Relaxed structures from a DFT study of HCOOH adsorbed on Ru(0001) precovered with 11.8 F per nm²

They can include metastable forms and reference structures, such as a clean host or a free molecule. Learned potentials proposed many of the starting structures, and made any amorphous part.

A slab (CF12H2O2Ru64), relaxed in rev-vdW-DF2 with the first 32 atoms held:
81
Lattice="10.8425 0 0 -5.4212 9.3898 0 0 0 22.5" pbc="T T F"
Ru 0 1.565 6
Ru 2.711 1.565 6
Ru 5.421 1.565 6
Ru 8.132 1.565 6
Ru -1.355 3.912 6
Ru 1.355 3.912 6
Ru 4.066 3.912 6
Ru 6.777 3.912 6
Ru -2.711 6.26 6
Ru 0 6.26 6
Ru 2.711 6.26 6
Ru 5.421 6.26 6
Ru -4.066 8.607 6
Ru -1.355 8.607 6
Ru 1.355 8.607 6
Ru 4.066 8.607 6
Ru 1.355 0.783 8.138
Ru 4.066 0.783 8.138
Ru 6.777 0.783 8.138
Ru 9.487 0.783 8.138
Ru 0 3.13 8.138
Ru 2.711 3.13 8.138
Ru 5.421 3.13 8.138
Ru 8.132 3.13 8.138
Ru -1.355 5.477 8.138
Ru 1.355 5.477 8.138
Ru 4.066 5.477 8.138
Ru 6.777 5.477 8.138
Ru -2.711 7.825 8.138
Ru 0 7.825 8.138
Ru 2.711 7.825 8.138
Ru 5.421 7.825 8.138
Ru 0.004 1.568 10.275
Ru 2.712 1.569 10.271
Ru 5.423 1.56 10.276
Ru 8.136 1.559 10.28
Ru -1.347 3.907 10.294
Ru 1.359 3.907 10.27
Ru 4.062 3.907 10.293
Ru 6.778 3.907 10.28
Ru -2.708 6.261 10.278
Ru 0.006 6.261 10.277
Ru 2.709 6.261 10.275
Ru 5.42 6.26 10.273
Ru -4.063 8.611 10.29
Ru -1.353 8.604 10.277
Ru 1.357 8.606 10.275
Ru 4.066 8.605 10.278
Ru 1.359 0.788 12.331
Ru 4.062 0.783 12.328
Ru 6.777 0.827 12.329
Ru 9.499 0.781 12.332
Ru -0.002 3.134 12.341
Ru 2.714 3.134 12.343
Ru 5.428 3.117 12.328
Ru 8.132 3.122 12.326
Ru -1.358 5.485 12.318
Ru 1.357 5.472 12.331
Ru 4.069 5.491 12.322
Ru 6.773 5.464 12.316
Ru -2.711 7.825 12.323
Ru -0.038 7.804 12.328
Ru 2.76 7.797 12.338
Ru 5.432 7.824 12.314
F 1.374 8.605 13.832
F 6.774 2.216 13.944
F -2.62 4.658 13.916
F 5.322 4.651 13.917
F -1.272 7.134 13.942
F 3.949 7.104 13.955
F -4.095 7.348 14.05
F 4.175 0.69 14.23
F 9.399 0.682 14.239
F -0.131 3.208 14.235
F 2.839 3.216 14.233
F 1.348 5.628 14.221
O 1.371 0.831 14.344
H -4.274 8.175 15.445
C 1.17 0.668 15.556
O -4.36 8.903 16.135
H 1.089 1.537 16.225

A slab (CF12H2O2Ru64), relaxed in rev-vdW-DF2 with the first 32 atoms held:
81
Lattice="10.8425 0 0 -5.4212 9.3898 0 0 0 22.5" pbc="T T F"
Ru 0 1.565 6
Ru 2.711 1.565 6
Ru 5.421 1.565 6
Ru 8.132 1.565 6
Ru -1.355 3.912 6
Ru 1.355 3.912 6
Ru 4.066 3.912 6
Ru 6.777 3.912 6
Ru -2.711 6.26 6
Ru 0 6.26 6
Ru 2.711 6.26 6
Ru 5.421 6.26 6
Ru -4.066 8.607 6
Ru -1.355 8.607 6
Ru 1.355 8.607 6
Ru 4.066 8.607 6
Ru 1.355 0.783 8.138
Ru 4.066 0.783 8.138
Ru 6.777 0.783 8.138
Ru 9.487 0.783 8.138
Ru 0 3.13 8.138
Ru 2.711 3.13 8.138
Ru 5.421 3.13 8.138
Ru 8.132 3.13 8.138
Ru -1.355 5.477 8.138
Ru 1.355 5.477 8.138
Ru 4.066 5.477 8.138
Ru 6.777 5.477 8.138
Ru -2.711 7.825 8.138
Ru 0 7.825 8.138
Ru 2.711 7.825 8.138
Ru 5.421 7.825 8.138
Ru 0.006 1.564 10.278
Ru 2.711 1.565 10.274
Ru 5.424 1.562 10.272
Ru 8.134 1.561 10.277
Ru -1.347 3.907 10.293
Ru 1.359 3.905 10.271
Ru 4.061 3.905 10.294
Ru 6.777 3.908 10.283
Ru -2.707 6.261 10.281
Ru 0.006 6.258 10.276
Ru 2.709 6.26 10.275
Ru 5.42 6.262 10.276
Ru -4.063 8.608 10.294
Ru -1.352 8.604 10.271
Ru 1.357 8.604 10.278
Ru 4.066 8.604 10.274
Ru 1.354 0.787 12.339
Ru 4.07 0.783 12.323
Ru 6.776 0.835 12.322
Ru 9.492 0.787 12.323
Ru 0.002 3.125 12.336
Ru 2.71 3.124 12.344
Ru 5.427 3.117 12.335
Ru 8.133 3.126 12.323
Ru -1.354 5.476 12.32
Ru 1.358 5.469 12.331
Ru 4.066 5.477 12.319
Ru 6.774 5.475 12.325
Ru -2.694 7.822 12.331
Ru -0.049 7.799 12.324
Ru 2.774 7.793 12.336
Ru 5.41 7.824 12.329
F 1.376 8.591 13.81
F 6.752 2.217 13.945
F -2.59 4.624 13.922
F 5.277 4.63 13.924
F -1.265 7.144 13.947
F -4.071 7.246 13.939
F 3.977 7.177 13.964
F 4.225 0.708 14.224
F -0.115 3.184 14.237
F 2.808 3.179 14.241
F 1.357 5.625 14.221
F 9.294 0.731 14.281
O 1.46 0.649 14.355
H -0.576 1.022 15.459
C 1.31 0.929 15.56
O 0.173 1.094 16.142
H 2.191 1.018 16.21

A slab (CF12H2O2Ru64), relaxed in rev-vdW-DF2 with the first 32 atoms held:
81
Lattice="10.8425 0 0 -5.4212 9.3898 0 0 0 22.5" pbc="T T F"
Ru 0 1.565 6
Ru 2.711 1.565 6
Ru 5.421 1.565 6
Ru 8.132 1.565 6
Ru -1.355 3.912 6
Ru 1.355 3.912 6
Ru 4.066 3.912 6
Ru 6.777 3.912 6
Ru -2.711 6.26 6
Ru 0 6.26 6
Ru 2.711 6.26 6
Ru 5.421 6.26 6
Ru -4.066 8.607 6
Ru -1.355 8.607 6
Ru 1.355 8.607 6
Ru 4.066 8.607 6
Ru 1.355 0.783 8.138
Ru 4.066 0.783 8.138
Ru 6.777 0.783 8.138
Ru 9.487 0.783 8.138
Ru 0 3.13 8.138
Ru 2.711 3.13 8.138
Ru 5.421 3.13 8.138
Ru 8.132 3.13 8.138
Ru -1.355 5.477 8.138
Ru 1.355 5.477 8.138
Ru 4.066 5.477 8.138
Ru 6.777 5.477 8.138
Ru -2.711 7.825 8.138
Ru 0 7.825 8.138
Ru 2.711 7.825 8.138
Ru 5.421 7.825 8.138
Ru 0.003 1.569 10.273
Ru 2.712 1.569 10.273
Ru 5.422 1.56 10.276
Ru 8.135 1.559 10.28
Ru -1.347 3.907 10.294
Ru 1.358 3.907 10.27
Ru 4.061 3.907 10.293
Ru 6.777 3.907 10.28
Ru -2.707 6.26 10.277
Ru 0.006 6.261 10.277
Ru 2.709 6.262 10.275
Ru 5.421 6.261 10.274
Ru -4.064 8.611 10.291
Ru -1.352 8.604 10.276
Ru 1.357 8.606 10.276
Ru 4.066 8.605 10.278
Ru 1.357 0.788 12.331
Ru 4.06 0.781 12.328
Ru 6.774 0.828 12.329
Ru 9.497 0.783 12.332
Ru -0.001 3.134 12.342
Ru 2.714 3.134 12.343
Ru 5.428 3.115 12.33
Ru 8.132 3.124 12.324
Ru -1.358 5.485 12.319
Ru 1.358 5.472 12.331
Ru 4.069 5.49 12.321
Ru 6.774 5.464 12.316
Ru -2.712 7.823 12.32
Ru -0.039 7.803 12.328
Ru 2.76 7.797 12.338
Ru 5.429 7.826 12.318
F 1.373 8.605 13.83
F 6.755 2.215 13.945
F -2.62 4.654 13.917
F 5.32 4.653 13.916
F -1.263 7.129 13.946
F 3.961 7.114 13.952
F -4.061 7.344 14.048
F 4.163 0.683 14.236
F 9.386 0.69 14.233
F -0.127 3.214 14.232
F 2.843 3.21 14.236
F 1.355 5.628 14.221
O 1.35 0.827 14.345
H -3.876 8.169 15.448
C 1.56 0.664 15.555
O -3.772 8.898 16.136
H 1.666 1.532 16.22

A slab (CF12H2O2Ru64), relaxed in rev-vdW-DF2 with the first 32 atoms held:
81
Lattice="10.8425 0 0 -5.4212 9.3898 0 0 0 22.5" pbc="T T F"
Ru 0 1.565 6
Ru 2.711 1.565 6
Ru 5.421 1.565 6
Ru 8.132 1.565 6
Ru -1.355 3.912 6
Ru 1.355 3.912 6
Ru 4.066 3.912 6
Ru 6.777 3.912 6
Ru -2.711 6.26 6
Ru 0 6.26 6
Ru 2.711 6.26 6
Ru 5.421 6.26 6
Ru -4.066 8.607 6
Ru -1.355 8.607 6
Ru 1.355 8.607 6
Ru 4.066 8.607 6
Ru 1.355 0.783 8.138
Ru 4.066 0.783 8.138
Ru 6.777 0.783 8.138
Ru 9.487 0.783 8.138
Ru 0 3.13 8.138
Ru 2.711 3.13 8.138
Ru 5.421 3.13 8.138
Ru 8.132 3.13 8.138
Ru -1.355 5.477 8.138
Ru 1.355 5.477 8.138
Ru 4.066 5.477 8.138
Ru 6.777 5.477 8.138
Ru -2.711 7.825 8.138
Ru 0 7.825 8.138
Ru 2.711 7.825 8.138
Ru 5.421 7.825 8.138
Ru -0.004 1.568 10.287
Ru 2.709 1.567 10.283
Ru 5.416 1.563 10.289
Ru 8.137 1.562 10.292
Ru -1.352 3.912 10.293
Ru 1.353 3.913 10.264
Ru 4.066 3.913 10.288
Ru 6.777 3.919 10.29
Ru -2.706 6.26 10.284
Ru 0.002 6.26 10.264
Ru 2.708 6.261 10.264
Ru 5.42 6.26 10.281
Ru -4.066 8.607 10.274
Ru -1.354 8.604 10.284
Ru 1.356 8.605 10.293
Ru 4.061 8.611 10.285
Ru 1.355 0.76 12.332
Ru 4.056 0.78 12.33
Ru 6.77 0.781 12.313
Ru 9.488 0.784 12.345
Ru 2.714 3.114 12.346
Ru 5.409 3.137 12.317
Ru 8.128 3.139 12.315
Ru 1.356 5.476 12.268
Ru 6.769 5.489 12.335
Ru -2.729 7.833 12.328
Ru 5.431 7.828 12.316
Ru -0.002 3.107 12.353
Ru -1.363 5.489 12.355
Ru 4.084 5.483 12.35
Ru -0.018 7.827 12.357
Ru 2.729 7.84 12.353
F 6.807 2.334 13.918
F 1.348 3.771 13.932
F -2.645 4.848 13.939
F 2.849 6.345 13.921
F -0.206 6.379 13.941
F -0.129 9.256 13.945
F -1.084 2.25 13.985
F 3.901 2.347 13.957
F 5.353 4.87 13.951
F 2.899 9.226 13.966
F -2.678 7.811 14.24
F 5.319 7.681 14.278
O 1.485 1.011 14.357
H 5.83 8.516 15.378
C 1.335 0.786 15.574
O -4.677 9.163 16.099
H 1.737 1.514 16.295

A slab (CF12H2O2Ru64), relaxed in rev-vdW-DF2 with the first 32 atoms held:
81
Lattice="10.8425 0 0 -5.4212 9.3898 0 0 0 22.5" pbc="T T F"
Ru 0 1.565 6
Ru 2.711 1.565 6
Ru 5.421 1.565 6
Ru 8.132 1.565 6
Ru -1.355 3.912 6
Ru 1.355 3.912 6
Ru 4.066 3.912 6
Ru 6.777 3.912 6
Ru -2.711 6.26 6
Ru 0 6.26 6
Ru 2.711 6.26 6
Ru 5.421 6.26 6
Ru -4.066 8.607 6
Ru -1.355 8.607 6
Ru 1.355 8.607 6
Ru 4.066 8.607 6
Ru 1.355 0.783 8.138
Ru 4.066 0.783 8.138
Ru 6.777 0.783 8.138
Ru 9.487 0.783 8.138
Ru 0 3.13 8.138
Ru 2.711 3.13 8.138
Ru 5.421 3.13 8.138
Ru 8.132 3.13 8.138
Ru -1.355 5.477 8.138
Ru 1.355 5.477 8.138
Ru 4.066 5.477 8.138
Ru 6.777 5.477 8.138
Ru -2.711 7.825 8.138
Ru 0 7.825 8.138
Ru 2.711 7.825 8.138
Ru 5.421 7.825 8.138
Ru -0.013 1.558 10.273
Ru 2.72 1.562 10.271
Ru 5.428 1.562 10.294
Ru 8.133 1.559 10.272
Ru -1.354 3.913 10.283
Ru 1.355 3.91 10.28
Ru 4.069 3.918 10.284
Ru 6.783 3.913 10.281
Ru -2.71 6.262 10.274
Ru -0.002 6.257 10.277
Ru 2.712 6.266 10.296
Ru 5.423 6.258 10.277
Ru -4.064 8.602 10.27
Ru -1.351 8.603 10.277
Ru 1.363 8.607 10.273
Ru 4.062 8.606 10.272
Ru 1.333 0.819 12.277
Ru 4.066 0.77 12.325
Ru 6.774 0.777 12.347
Ru 9.482 0.777 12.342
Ru 0.002 3.114 12.331
Ru 2.715 3.121 12.32
Ru 5.423 3.127 12.323
Ru 8.127 3.122 12.335
Ru -1.323 5.455 12.343
Ru 1.352 5.466 12.322
Ru 4.083 5.479 12.339
Ru 6.743 5.463 12.329
Ru 0.011 7.814 12.33
Ru 2.718 7.827 12.35
Ru 5.436 7.838 12.324
Ru -2.711 7.851 12.314
F 4.179 2.313 13.94
F -0.13 4.682 13.939
F 2.69 4.825 13.919
F 5.506 4.82 13.945
F -2.703 6.207 13.879
F 1.248 2.101 13.97
O -2.418 9.151 14.104
F 6.637 0.835 14.233
F 9.602 0.829 14.227
F 8.114 3.263 14.223
F -0.082 7.689 14.23
F 2.74 7.687 14.231
F 5.609 7.747 14.297
H -4.262 8.243 15.305
C -2.584 9.186 15.356
H 3.575 0.319 15.98
O -3.576 8.654 15.961
